First-principles data

Q: What does r²SCAN give for LaAu₂Si₂ [I4/mmm]?
A: The energy of formation is -0.57 eV/atom.

Q: What does optB86b-vdW give for HgBi₂Po₄ [R-3m]?
A: The density is 9.93 g/cm³, the energy above competing phases is 20 meV/atom and the states at Fermi level is 0.20 per eV per atom.